DFT results

tetragonal Sc₂FeAlC (No. 123) by MVS => calculated electronic band gap 0.00 eV
Hf3FeCo2 (P4/mmm) by PBEsol+DMFT => calculated electronic band gap 0.00 eV
trigonal Fe₉Al₂In (No. 164) by r2SCAN => calculated electronic band gap 0.00 eV
LaCuPb (P63mc), +0.75% biaxial strain in the (10-10) plane by vdW-DF-cx => calculated electronic band gap 0.00 eV